Calculated properties

| Formula | Space group | Theory | Result | expt. |
|---|---|---|---|---|
| Ca2FeNi3Ge4 | P-4m2 | r2SCAN meta-GGA | magnetic moment 0.0 μB/atom | - |
| CeCrSbO6 | P-31c | r²SCAN+U | sizes of spin moments (with spin-orbit coupling, Cr) 2.40 μB | - |
| NH4Co(HCO2)Cl2 | C2/c | HSE06 hybrid DFT | theoretical least direct gap 4.53 eV | - |
| Cs2UI4Cl2 | C2/m | r²SCAN+U | magnetic moment 0.2 μB/atom | - |
| C3H7NO5 | P21/c | r²SCAN+rVV10 | nearest neighbours (H–O) 0.98 Å; nearest neighbours (H–N) 1.03 Å; nearest neighbours (C–H) 1.10 Å; nearest neighbours (C–O) 1.22 Å | - |
| SrZnPF | P4/nmm | r2SCAN meta-GGA | energy above hull 0.0 meV/atom; cohesive energy 4.00 eV/atom; density 4.64 g/cm³ | - |
| Sr2Cu12Zn5 | R-3m | r2SCAN meta-GGA | plasma frequency 5.01 eV; rms Fermi velocity 6.20 ×10⁵ m/s; resistivity times mean free path 12.9 ×10⁻¹⁶ Ω m²; lowest plasma frequency 4.79 eV; highest plasma frequency 5.42 eV; resistivity times mean free path along best axis 11.3 ×10⁻¹⁶ Ω m² | - |
| Na3ZrF7 | Cm | r²SCAN shifted to the HSE06 gap | refractive index at long wavelengths 1.41; electronic permittivity 1.99; refractive index at 589 nm 1.42; birefringence at long wavelengths 0.008; birefringence at 589 nm 0.008; Abbe number 84 | - |
| HfGeS | P4/nmm | r2SCAN meta-GGA | shear modulus 89.5 GPa; Young's modulus 220 GPa; Poisson ratio 0.23; density 9.02 g/cm³; hydrostatic bulk modulus 133 GPa; universal anisotropy index 0.08 | density 9.09 g/cm³ (tetragonal, X-ray density) |
| Zr3ZnGa3 | C2/m | r2SCAN meta-GGA | states at the Fermi level 0.44 per eV per atom | - |
| Na2VCl6 | P21/c | r²SCAN+U shifted to the HSE06 gap | theoretical onset above band gap 0.05 eV; onset of direct absorption at 10 per μm 3.03 eV; direct absorption at 589 nm 0.00 per μm; efficiency of an ideal solar cell 0.5 μm thick by direct absorption 11.1 % | - |
| Hf2ZrFeCu2Al3 | Amm2 | r2SCAN meta-GGA | nearest neighbours (Cu–Al) 2.48 Å; nearest neighbours (Fe–Al) 2.54 Å; nearest neighbours (Hf–Fe) 2.63 Å; nearest neighbours (Zr–Fe) 2.67 Å | - |
| YFeNiP2 | I-4m2 | r2SCAN meta-GGA | colour CIELAB (L*) 73; colour CIELAB (a*) -1; colour CIELAB (b*) 2; colour CIELAB (C*) 2 | - |
| Se2Br2 | Aea2 | r²SCAN+rVV10 | electrons per atom (filled shells, Se 4p) 3.9; band centre from the valence band top (filled shells, Se 4p) -3.07 eV; electrons per atom (filled shells, Br 4p) 5.2; band centre from the valence band top (filled shells, Br 4p) -2.23 eV | - |
| SrMg2InGe | I4mm | r2SCAN meta-GGA | shear modulus 34.4 GPa; Young's modulus 82.2 GPa; Poisson ratio 0.20; density 4.21 g/cm³; hydrostatic bulk modulus 45.0 GPa; universal anisotropy index 0.10 | - |
| NiPd3Se8 | C2/m | r²SCAN+rVV10 | elastic constant (C46) -11.7 GPa | - |
| Ca4NiO6 | R-3c | r²SCAN+U | quadrupole coupling size (O) 7.51 MHz; highest NQR line (O) 2.24 MHz | - |
| CaYPS | R3m | HSE06 hybrid DFT | theoretical least direct gap 1.98 eV; theoretical band gap with spin-orbit coupling 1.22 eV | - |
| C18H14N8 | P-1 | r²SCAN+rVV10 | mean Bader basin volume (C) 10.8 Å³; mean Bader basin volume (H) 6.2 Å³; mean Bader basin volume (N) 12.6 Å³ | - |
| ZnAl2Br8 | C2/m | r²SCAN+rVV10 shifted to the HSE06 gap | onset of direct absorption at 1 per μm 4.79 eV; theoretical onset above band gap 0.19 eV; onset of direct absorption at 10 per μm 5.03 eV; direct absorption at 589 nm 0.00 per μm; efficiency of an ideal solar cell 0.5 μm thick by direct absorption 0.0 % | - |
| CsCe2CuTeSe3 | Cmcm | r²SCAN+rVV10 | formation energy -1.7 eV/atom | - |
| SiP2O7 | P63/m | r2SCAN meta-GGA | mean Bader charge (Si) 3.39 e; mean Bader charge (P) 3.95 e; mean Bader charge (O) -1.61 e | - |
| Ti3Zn | Pm-3m | r2SCAN meta-GGA | quadrupole coupling size (Zn) 0.701 MHz; highest NQR line (Zn) 0.210 MHz | - |
| α-FeP4 | P21/c | HSE06 hybrid DFT | theoretical least direct gap 2.15 eV; theoretical band gap with spin-orbit coupling 2.04 eV | band gap 0.32 eV (monoclinic, 300 K, thermal gap, twice the resistivity activation energy, resistivity vs temperature) |
| Li2Ba2CeO5 | C2/m | HSE06 hybrid DFT | theoretical least direct gap 4.09 eV; theoretical band gap with spin-orbit coupling 3.96 eV | - |
| Sc4GeSiN2 | P-6m2 | r2SCAN meta-GGA | interband ε2 (3 eV) 11; interband ε2 (5 eV) 8.2 | - |
| ZnVO(PO4) | C2/c | r²SCAN+U shifted to the HSE06 gap | onset of direct absorption at 1 per μm 4.46 eV; theoretical onset above band gap 1.76 eV; onset of direct absorption at 10 per μm 4.83 eV; direct absorption at 589 nm 0.00 per μm; efficiency of an ideal solar cell 0.5 μm thick by direct absorption 1.4 % | - |
| Ti5Fe4Sb4 | R3m | r2SCAN meta-GGA | electrons per atom (filled shells, Ti 3d) 3.0; band centre from the Fermi level (filled shells, Ti 3d) -1.93 eV; electrons per atom (filled shells, Fe 3d) 7.0; band centre from the Fermi level (filled shells, Fe 3d) -1.92 eV; electrons per atom (filled shells, Sb 5s) 1.5; band centre from the Fermi level (filled shells, Sb 5s) -10.58 eV | - |
| Sr16V12O39 | P1 | r²SCAN+U | gap slope with pressure -6.6 meV/GPa; theoretical gap slope with log volume 0.97 eV; log moment slope with log volume 0.41; hydrostatic bulk modulus 147 GPa | - |
| CsNa2CrS4 | I-42m | HSE06 hybrid DFT | theoretical band gap 1.5 eV | - |
| LaPtCuSi2 | I-4m2 | r2SCAN meta-GGA | interband ε2 (0.5 eV) 30; interband ε2 (0.75 eV) 29; interband ε2 (1 eV) 24; interband ε2 (1.25 eV) 14; interband ε2 (1.5 eV) 14; interband ε2 (2 eV) 12 | - |
| Zr12RhIn3 | P4/mmm | r2SCAN meta-GGA | colour CIELAB (L*) 81; colour CIELAB (a*) 0.00; colour CIELAB (b*) 5; colour CIELAB (C*) 5 | - |